Calculated properties

A top Al atom (originally bonded to 5 F) carrying 3 acac (the surface has 3 F fewer) on α-AlF3(11-20) (1.39 nm² cell) was studied in r2SCAN+rVV10 (remark: a state may be metastable), where its Bader charge of the Al atom equals 2.65 e, its total Bader charge of the ligands equals -2.53 e, its outward displacement of the Al atom equals 0.29 Å, its length of the Al atom's shortest bond to the surface equals 1.83 Å and its number of the Al atom's remaining bonds to the surface equals 3.

Al_{Ti} in anatase TiO₂ was studied in r2SCAN (remark: this charge state isn't settled), where its Bader charge of the Al atom (defect charge +3) equals 2.60 e, its Bader charge of the Al atom (defect charge +2) equals 2.60 e and its Bader charge of the Al atom (defect charge -1) equals 2.61 e.

Al on W's site in 2H-WS2 (P63/mmc) was studied in r2SCAN+rVV10, where its Bader charge of the Al atom (defect charge -2) equals 2.40 e and its Bader charge of the Al atom (defect charge -3) equals 2.40 e.

A top Al atom (originally bonded to 3 O) carrying 3 Me2amd (the surface has 3 H on its O atoms; Me2amd = N,N'-dimethylacetamidinate) on bare α-Al2O3(0001) (1.37 nm² cell) was studied in r2SCAN+rVV10 (remark: a state may be metastable), where its Bader charge of the Al atom equals 2.56 e, its total Bader charge of the ligands equals -2.51 e, its outward displacement of the Al atom equals 1.36 Å, its length of the Al atom's shortest bond to the surface equals 1.98 Å and its number of the Al atom's remaining bonds to the surface equals 3.

Within r2SCAN, interstitial Al in monoclinic ZrO2 (P21/c) is found to have a Bader charge of the Al atom (defect charge +3) of 2.56 e and a Bader charge of the Al atom (defect charge +1) of 1.81 e.

A top Al atom (originally bonded to 4 F and 2 O) carrying 2 HCOO (the surface has 2 F fewer) on a-AlOF (surface: rebuilt, cell area: 1.39 nm²) was studied in r2SCAN+rVV10 (remark: a state may be metastable; one site of one small amorphous model), where its Bader charge of the Al atom equals 2.62 e, its total Bader charge of the ligands equals -1.73 e, its outward displacement of the Al atom equals 0.02 Å, its length of the Al atom's shortest bond to the surface equals 1.81 Å and its number of the Al atom's remaining bonds to the surface equals 4.

Within LAK, Al on W's site in a stack of amorphous Al2O3 between W(110) electrodes with 6.2 more O per nm² (in the electrode's outer plane at interface 1, at a site bonded to 2 O + 6 W, 8.8×10¹³ per cm²) (remark: one site in one model; unstable Bader basins) is found to have a Bader charge of the Al atom of 1.77 e.

Within r2SCAN+rVV10, a neutral Al atom on Ga's site in clean GaN(000-1) surface with gallium adatoms in a (2×2) arrangement (1.05 nm² surface cell) is found to have a Bader charge of the Al atom (in an adatom's place) of 2.33 e, a Bader charge of the Al atom (in the second atomic layer) of 2.49 e, a Bader charge of the Al atom (in the fourth atomic layer) of 2.50 e and a Bader charge of the Al atom (in the sixth atomic layer) of 2.50 e.